DFT results

When the (010) surface of orthorhombic PtAuSn8 [C222, #21] (5.9-Å-thick slab) is calculated with r2SCAN, the surface formation energy is 0.34 J m-2. When the (10-10) surface of trigonal La2Pd4CdPb [P-3m1, #164] (4.0-Å-thick slab) is calculated with PBE (remark: doubtful: it includes the strain energy of another functional's geometry), the surface formation energy is 1.14 J m-2. When the (11-20) surface of trigonal Pb3SSeTe [P3m1, #156] (8.6-Å-thick slab) is calculated with LDA, the surface formation energy is 0.42 J m-2. We ran r2SCAN on the (11-20) surface of NaMoO2 [R-3m] (8.5 Å film) and found that its surface formation energy is 1.21 J m-2. When the (11-20) surface of hexagonal CaFCl [P6_3/mmc, #194] (9.8-Å-thick slab) is calculated with r2SCAN+rVV10, the surface formation energy is 0.78 J m-2. When the (11-20) surface of rhombohedral GaAlAsBi [R3m, #160] (8.6-Å-thick slab) is calculated with PBE+D3(BJ), the surface formation energy is 0.54 J m-2. When the (10-10) surface of trigonal Zr2VN3 [P-3m1, #164] (8.1-Å-thick slab) is calculated with LDA (remark: doubtful: it includes the strain energy of another functional's geometry), the surface formation energy is 2.83 J m-2. We ran AM05 on the (0001) surface of C40 chromium disilicide (10.5-Å-thick slab) (remark: doubtful: it includes the strain energy of another functional's geometry) and found that its surface formation energy is 2.33 J m-2. When the (010) surface of orthorhombic TiVO4 [Cmmm, #65] (13.0-Å-thick slab) is calculated with PBEsol, the surface formation energy is 0.40 J m-2. When the (001) surface of rocksalt titanium mononitride [Fm-3m, #225] (10.5-Å-thick slab) is calculated with PBEsol, the surface formation energy is 1.48 J m-2. When the (110) surface of HfTi2N3 [I4/mmm] (6.5 Å film) is calculated with PBEsol, the surface formation energy is 1.52 J m-2. When the (001) surface of monoclinic ordered Hf0.5Ti0.5Si2 [P2/c, #13] (6.1-Å-thick slab) is calculated with PBE, the surface formation energy is 1.77 J m-2. When the (110) surface of orthorhombic TiGeSi [F222, #22] (4.3-Å-thick slab) is calculated with PBE, the surface formation energy is 1.64 J m-2. We ran PBEsol on the (100) surface of beta-GaAlO3 (11.8-Å-thick slab) and found that its surface formation energy is 0.56 J m-2. We ran PET-OMAD-S (machine-learned potential) on the (100) surface of monoclinic Ba2Ni5Ge4 [C2/m, #12] (10.8-Å-thick slab) and found that its surface formation energy is 1.04 J m-2. When the (100) surface of orthorhombic ordered Mg0.4Zn0.6Te [Imm2, #44] (6.6-Å-thick slab) is calculated with PBEsol, the surface formation energy is 0.36 J m-2.